The (001) surface of HfZr5N5 [C2/m] (ending in half a plane of Zr over ZrN) was studied in r2SCAN meta-GGA, where its outer atoms move out from slab middle (Zr) equals -0.16 Å.
The (110) surface of Ag2MgGeS4 [I-4] (ending in half a plane of AgMg over S) was studied in r2SCAN meta-GGA, where its outer atoms move out from slab middle (Ag) equals -0.71 Å and its outer atoms move out from slab middle (Mg) equals -1.46 Å.